Simulation summary

## C-alloyed SrHfO3 perovskite with 1 C on the Hf sublattice per 8 formula units, P1, fully optimized at zero pressure
DD-PBE0 on r²SCAN+rVV10 geometries results
remark: not checked against measurements
calculated bandgap: 6.6 eV

## CH3CH(CH2)N adsorbed on Co/Si-terminated CoSi2(110)
r²SCAN+rVV10//rev-vdW-DF2 results
remark: the same calculation in rev-vdW-DF2 missed its lab check
E_form (ref. CH4(g), NH3(g), H2(g)): 1.79 eV

## tetragonal SrTiO3 [I4/mcm], Au on Ti's site, net spin 0 μB at charge +1 and 1 μB at charge 0
HISS results
remark: one charge is never the lowest (negative U); depends on the cell's size; may include a distortion of the host itself; this method missed its lab check
charge-state transition level (0/+) referenced to the VBM: 2.34 eV
charge-state transition level (0/+) under the CBM: 1.72 eV

## amorphous Ga-Zn oxide (Ga:Zn = 5:1), O atom (bonded to 3 Ga; 2.83 Å from the defect) (the lower in coupling of 2 such) at an O vacancy holding one H (charge -1; as H on metal; the missing O was bonded to 2 Ga and 1 Zn; nearest metals Ga at 1.6 Å, Ga at 1.6 Å, Zn at 2.3 Å, Ga at 2.9 Å and Ga at 3.1 Å)
r2SCAN meta-GGA results
remark: such values missed their lab check; a learned potential made the glass; metals trap two of the electrons
¹⁷O quadrupole coupling constant (C_Q): 5.68 MHz
η (EFG): 0.27

## clean GaAs(110), surface Ga atom (bonded to 3 As, and to F of the adsorbate; 0.2 Å below the adsorbate-free surface's top heavy atom) beside reacted F2 (split into F (on As) and F (on Ga)), at a coverage of 0.74/nm²
r²SCAN ΔSCF on r²SCAN+rVV10 geometries results
remark: its lab check passed, but had no case like this; its calibration, in a metal, may not carry over; other products may be lower
BE(Ga 2p3/2) relative to E_vac of the surface prior to adsorption (single-line experimental calibration): 1121.78 eV

## amorphous In-Ga-Zn oxide (In:Ga:Zn = 3:2:1), O atom (bonded to 1 In, 1 Ga and 1 Zn; 2.57 Å from the defect) at an O vacancy (charge 0; the missing O was bonded to 1 In, 1 Ga and 1 Zn; nearest metals In at 1.8 Å, Ga at 2.5 Å, Zn at 2.6 Å, Zn at 2.7 Å and In at 3.3 Å)
r2SCAN meta-GGA results
remark: not checked against measurements; a learned potential made the glass; it may ionize in a larger cell; with the core hole its sign may differ
O 1s binding energy shift without final-state effects, relative to the O average in the defect-free film: 0.38 eV
ΔE_B(O 1s, initial state) with respect to the same site in the defect-free cell: 0.38 eV

## the reaction HfHNF* → HfNF* + H* on Hf/N-terminated HfN(100)
harmonic transition-state theory on r²SCAN+rVV10//rev-vdW-DF2 results
remark: the same calculation in rev-vdW-DF2 missed its lab check on barriers
log10 k_f(200 °C) in s⁻¹: 3.7
log10 k_f(300 °C) in s⁻¹: 5.4
log10 k_f(400 °C) in s⁻¹: 6.7
base-10 logarithm of the per-site reverse rate constant in s⁻¹ at 300 °C and unit coverages: 8.7

## Nb on In's site in free-standing monolayer InSe
r²SCAN+rVV10 + SOC results
remark: such values missed their lab check
charge-state transition level (+/2+) referenced to the VBM: -0.32 eV
charge-state transition level (+/2+) under the CBM: 2.37 eV
absolute (+2/+1) transition level (vacuum level = 0): -6.56 eV
charge-state transition level (0/+) referenced to the VBM: 0.56 eV
charge-state transition level (0/+) under the CBM: 1.49 eV
absolute (+1/0) transition level (vacuum level = 0): -5.68 eV

## GaP [F-43m], Li interstitial at the P-core 30° Shockley partial dislocation, Burgers vector 1/6⟨112⟩, line along ⟨110⟩, glide plane (111), core structure: glide set, with its core atoms paired along the line, one defect per 15.4 Å of line
dielectric-dependent r²SCAN hybrid on r²SCAN geometries results
remark: the same calculation in r2SCAN missed its lab check in Si; includes the potential of a charged line, which depends on the cell
segregation energy from the bulk (charge state +1) to the dislocation core (charge state -1), Fermi level at mid-gap, sign chosen so that positive means attraction: 0.92 eV

## monoclinic ZrO2 [P21/c], Ta on Zr's site next to interstitial O, charge 0, spin 1/2, about C1 symmetry, nucleus: Ta with 7 O at 1.94 to 2.31 Å, part of the defect, 3.73 Å from the atom with the most spin
PBEsol on HSE06 geometries results
remark: transition-metal guests' couplings missed their lab check; this charge is never the stable one; the isotropic part lacks core polarization
A_dip(¹⁸¹Ta) (A∥ = A_iso + 2A_dip): -0.25 MHz

## oxidation of the Si–Ge bond in the SiGe cluster model Si(GeH3)(OH)2-GeH3 by HO2⁻ in water, microsolvated with 1 extra H2O, 1 mol·L⁻¹ etchant, oxidation in several steps
r²SCAN-D4/SMD//B3LYP-D4 results
remark: this method missed its lab check; with so few waters the barrier may be far off; ωB97M-V's barriers for Ge and SiGe are far above those from measured etch rates
largest free energy barrier at 25 °C measured from the reactants or any preceding minimum: 30.8 kJ mol⁻¹
base-10 logarithm of the per-bond Eyring rate in s⁻¹ at 25 °C and an etchant concentration of 1 mol L⁻¹: 7.4

## a-GaZnO (Ga:Zn = 1:5), Zn atom (bonded to 4 O at 1.94 to 2.07 Å) (the lower in coupling of 2 such), pristine, quenched model 4
HSE06 on r²SCAN geometries results
remark: such values missed their lab check; a learned potential made the glass
⁶⁷Zn C_Q: 13.8 MHz

## Bi-doped β-Ga2O3 (C2/m, 8.33% of Ga sites substituted, 3.2×10²¹ cm⁻³), neutral dopant in a periodic supercell, site coordinated by 6 O, undoped r2SCAN lattice parameters, without SOC
HSE06 on r²SCAN geometries results
remark: not checked against measurements
doped-to-undoped conduction band velocity ratio at the filling level for one electron per dopant, corrected for supercell band folding: 0.83
spectral weight retained by the unfolded CB at the energy that one electron per dopant would fill it to: 65 %
Bi-projected weight of the conduction band at the E_F expected for one electron per dopant: 9.7 %
percentage contribution of the replaced atom to the undoped conduction band, at the level it would fill to if each dopant gave one electron: 4.1 %

## structurally rearranged model of a-Si3N4 with F and NH species, one impact of a neutral 25 eV Cl atom, perpendicular incidence, path 1.77 Å from H lying 0.7 Å above the top and 1.30 Å from N lying at the top itself, slab temperature 0 K, depths referenced to the highest host atom, positive downward
r²SCAN molecular dynamics results
remark: one trajectory, not a mean; a learned potential made the glass
projectile's kinetic energy 46.8 fs into the simulation: 1.97 eV
projectile's kinetic energy 96.7 fs into the simulation: 0.69 eV
projectile's kinetic energy 170 fs into the simulation: 0.29 eV
projectile's kinetic energy 250.4 fs into the simulation: 0.24 eV
projectile's kinetic energy 331.2 fs into the simulation: 0.19 eV

## dimerized (100) surface of Si0.5Ge0.5 with (2×1) periodicity and one hydrogen atom adsorbed on each dimer atom, Ti atom (in C6H18N3Ti; bonded to 3 N, and to Si of the surface) of the adsorbed product of the step Si-H* + Ti(NMe2)4 → Si-Ti(NMe2)3* + HNMe2, at a coverage of 0.82/nm²
r²SCAN+rVV10 results
remark: one random arrangement of the alloy; the product may have lower forms
bonded Ti–N distance: 1.88 Å
Ti–Si bond length to the surface: 2.68 Å
height relative to the topmost heavy atom of the surface before adsorption: 2.7 Å

## HfO2 on (001) silicon, O vacancy (charge 0; 1.0 Å into the amorphous HfO2 from the interface; nearest its centre are Si at 1.3 Å, Hf at 1.9 Å and O at 2.3 Å) in a stack
PBEsol on HSE06 geometries results
remark: atoms' shifts narrowly missed their lab check; one small model of the interface
initial-state Si 2p binding energy shift due to the defect, for a single atom 1.3 Å from the defect centre: -0.50 eV
initial-state Hf 4f binding energy shift due to the defect, for a single atom 1.9 Å from the defect centre: 0.36 eV
initial-state O 1s binding energy shift due to the defect, for a single atom 2.3 Å from the defect centre: 0.17 eV
initial-state O 1s binding energy shift due to the defect, for a single atom 2.7 Å from the defect centre: 0.12 eV
initial-state Hf 4f binding energy shift due to the defect, for a single atom 2.7 Å from the defect centre: -0.07 eV
initial-state O 1s binding energy shift due to the defect, for a single atom 2.8 Å from the defect centre: 0.08 eV